DD-PBE0 on HSE06 geometries predicts that the S-F pair (S_O–F_i) in baddeleyite-type HfO2 (charge 0, spin 1/2, on the O site with 3 Hf at a mean 2.08 Å, about C1 symmetry, nucleus: Hf with 6 O at 2.12 to 2.31 Å, 1 F at 2.24 Å and 1 S at 2.45 Å, 2.45 Å from the atom with the most spin) (remark: this charge is never the stable one) has a net spin on the atom (in its Voronoi cell) of 0.015 electrons.

PBEsol on HSE06 geometries gives an Ag substitutional on Si (Ag_Si) in 3C-SiC in F-43m, No. 216 (3C polytype, charge +1, spin 1, about C3v symmetry, nucleus: Ag with 4 C at 2.13 to 2.14 Å, part of the defect, 2.13 Å from the atom with the most spin) a net spin on the atom (in its Voronoi cell) of 0.284 electrons.